According to one-shot HSE06 on r²SCAN+rVV10 orbitals and geometries, a free-standing (001) film of 6 cation layers cut from monoclinic (P21/c) Hf0.5Zr0.5O2 (Hf and Zr in alternate planes, with 2 H2O taken up on each face per 27 Å² cell) (remark: this method missed its lab check; sensitive to the arrangement of H; the k-mesh can miss a band edge) has an ionization energy (IE) from the bulk VBM to the higher of the two faces' vacuum levels of 7.19 eV and an ionization energy from the bulk VBM at the surface with the lower vacuum level of 6.94 eV. At the one-shot HSE06 on r²SCAN+rVV10 orbitals and geometries level, a freestanding (110)-oriented HfO₂ thin film 8 cation layers thick, cut from the ferroelectric orthorhombic Pca2_1 phase (top and bottom surfaces each with 1 adsorbed HCl per 36 Å² cell, polar direction c) (remark: not checked against measurements; sensitive to the arrangement of H; the k-mesh can miss a band edge) shows an average ionization potential of the two surfaces of 8.64 eV, an electron affinity averaged over both surfaces of 2.64 eV and a calculated energy band gap (counting any surface states) of 6.00 eV. According to one-shot HSE06 on r²SCAN+rVV10 orbitals and geometries, a freestanding (111)-oriented ZrO₂ thin film 3 cation layers thick, cut from the ferroelectric orthorhombic Pca2_1 phase (bulk P along [001], 4 surface oxygen per face per 46 Å² cell replaced, each by 2 fluorine atoms) (remark: this method missed its lab check; it may have no barrier to the lower form; only metastable; the k-mesh can miss a band edge) has an ionisation energy from the bulk band edge (polarisation's positive face) of 10.02 eV and an IP (bulk VBM, P⁻ surface) of 10.53 eV. At the r²SCAN+rVV10 level, a free-standing HfO₂ slab (parent phase: monoclinic P21/c, orientation: (1̄11), cation layers: 6) (indium doping in the innermost layers, 2 In in place of Hf plus 1 O vacancy per 44 Å², bare surfaces) (remark: not checked against measurements; the k-mesh can miss a band edge) shows a depth of the valence band maximum below the higher of the two surface vacuum levels of 6.84 eV, an IE (lower-E_vac face) of 6.72 eV, a depth of the conduction band minimum below the higher of the two surface vacuum levels of 3.78 eV, a depth of the conduction band minimum below the lower of the two surface vacuum levels of 3.66 eV and a calculated energy band gap (counting any surface states) of 3.06 eV.